DFT results

| crystal | space group | system | theory | MFA Curie temperature from a fit to magnetic orderings calculated with HSE06 [K] | θCW (HSE06, fit to magnetic configurations) [K] | HSE06 spin-wave bandwidth from exchange constants fitted to magnetic orderings [meV] | spin-wave stiffness D from HSE06 energy mapping [meV Å²] | observed |
|---|---|---|---|---|---|---|---|---|
| triclinic V3CrO8 | P-1 | transition: Curie | HSE06 fit to orders | 111 | 72 | 91 | 44 | - |
| orthorhombic Fe2MnO4 | Imma | transition: Curie | HSE06 fit to orders | 1017 | -1264 | 163 | 601 | Fe2MnO4 (spinel, Fd-3m): Curie-Weiss temperature = 580 K (polycrystal, magnetic susceptibility) |